r2SCAN predicts that PtIrP4(010) surface (space group Pbca, No. 61) has a surface energy γ of 1.73 J/m2. derived from AMSET without the carriers' screening of phonons (r2SCAN's bands fitted to HSE06's, with spin-orbit coupling), and from the phonons' Boltzmann equation (r2SCAN) gives ZnCdSb2 (space group P2_1/c, No. 14) (temperature: 300) a maximum p-type thermoelectric figure of merit at 600 K (κ_L scaled from 300 K) of 1.16. r2SCAN+D4 gives LiSiS (space group R-3m) a shear modulus μ of 33 GPa and a Young's modulus of elasticity of 83 GPa. r2SCAN gives gamma-Y2Si2O7 (space group P21/c) a bulk modulus B_0 of 143 GPa. In the lab, it shows a bulk modulus of 112 GPa (γ, ceramic). r2SCAN gives Ti5B4C3 (space group R-3m, No. 166) a shear modulus μ of 227 GPa and a Young's modulus of elasticity of 525 GPa. HSE06 predicts that PdBe3Te4 (space group P-4m2, No. 115) (temperature: 300) has a lattice thermal conductivity along the most conductive direction at 300 K from the Boltzmann transport equation with HSE06 of 30.52 W/m-K, an isotropic average of κ_l at 300 K in the absence of isotopic disorder (HSE06 Boltzmann transport calculation) of 27.74 W/m-K, a fraction of the scattering of heat-carrying phonons arising from four-phonon (4ph) processes in an HSE06 Boltzmann transport calculation at 300 K of 7.8 %, a phonon MFP at 50% of cumulative κ_L at 300 K from the HSE06 Boltzmann transport equation of 89.3 nm, a lattice thermal conductivity along the a axis at 300 K from the Boltzmann transport equation with HSE06 of 30.52 W/m-K and a bb component of the lattice thermal conductivity tensor at 300 K (BTE with HSE06 force constants) of 30.52 W/m-K. r2SCAN+rVV10 gives Bi2Ba4Te(211) surface (space group I-42d, No. 122) (remark: perhaps lowered by a distortion) a surface energy γ of 0.60 J/m2. r2SCAN+U gives VCrPb2O7F (space group P2_1, No. 4) a cell volume per atom of 15.2 Å³/atom. r2SCAN+rVV10 gives ScGeSbTe4 (space group P21/m) a κ_lat along the a axis at 300 K from the phonon Boltzmann equation in r2SCAN of 3.02 W/m-K, a r2SCAN lattice thermal conductivity κ_L in the b direction at 300 K from the phonon Boltzmann equation of 3.41 W/m-K, a phonon thermal conductivity along the c axis at 300 K from r2SCAN Boltzmann transport calculations of 0.73 W/m-K, a MFP below which phonons contribute 50% of κ_lat at 300 K (r²SCAN, BTE) of 23.8 nm, an isotope-pure κ_ph at T = 300 K, averaged over directions (BTE, r2SCAN) of 2.40 W/m-K and a fractional four-phonon contribution to the inverse lifetime of heat-carrying phonons at 300 K from Boltzmann transport theory at the r2SCAN level of 8.0 %. r2SCAN predicts that Cd4Se3S (space group P6_3mc, No. 186) has a cell volume per atom of 28.0 Å³/atom. r2SCAN+rVV10 predicts that TiTeS (space group P3m1, No. 156) has a transport spin polarisation P_t (negative for minority spin) of 0.00 %, a r.m.s. velocity on the Fermi surface of 2.71 10⁵ m/s, a min. plasma freq. over all directions of 0.54 eV, a bulk resistivity times mean free path, ρ_0λ of 53.4 10⁻¹⁶ Ω m², a (ρλ)_min (best transport axis) of 38.4 10⁻¹⁶ Ω m² and a highest ρλ among the transport axes of 248.2 10⁻¹⁶ Ω m². derived from AMSET without the carriers' screening of phonons (r2SCAN's bands fitted to HSE06's, with spin-orbit coupling), and from the phonons' Boltzmann equation (r2SCAN+rVV10) gives ZnHgGeTe4 (space group I-4, No. 82) (temperature: 300) a peak n-type ZT at 600 K with the lattice thermal conductivity scaled from 300 K of 0.74.